When MnFePd3Ni3 [Pmmm] (+0.8% uniaxial strain along [010]) is calculated with r2SCAN, the length of lattice vector a is 3.673 angstrom, the b-axis lattice constant is 3.767 angstrom, the c-axis length is 7.470 angstrom, the density is 9.737 g/cc, the mean nearest-neighbour (NN) spacing is 2.556 angstrom and the minimum first-shell distance around Mn is 2.631 angstrom.